Calculated properties

Li<sub>32</sub>Ta<sub>31</sub>SbO<sub>64</sub> in P-6m2 was studied in r²SCAN, where its volume equals 9.6 Å³ per atom.
Sc<sub>5</sub>BSe<sub>4</sub> in I4/m was studied in r²SCAN, where its volume equals 19.5 Å³ per atom.